Computed values

According to vdW-DF3-opt1, the neutral yttrium self-interstitial (Y(i)) in Y3RhGa3Si2 [P31m, trigonal] (27 atoms/cell) has a DOS near E_F (about ±0.4 eV) of 0.406 states/eV per atom.

At the HSEsol level, neutral antisite lanthanum on the gallium sublattice (LaGa) (4-fold site) in La2Au4Ga3Si [P-4m2, tetragonal] (30 atoms/cell) shows a DOS near E_F (about ±0.4 eV) of 0.375 states/eV per atom.

According to SG4, the neutral palladium self-interstitial (Pd(i)) in Pd2O3 [Cmmm, orthorhombic] (30 atoms/cell) (remark: doubtful: the cells may differ in a second way, such as a distortion that only some of them made, so their differences needn't come from the stated change) has a DOS near E_F (about ±0.4 eV) of 0.404 states/eV per atom.

According to r2SCAN+SOC, Zr4InGeN2 [P-6m2, hexagonal] has a DOS near E_F (about ±0.4 eV) of 0.421 states/eV per atom.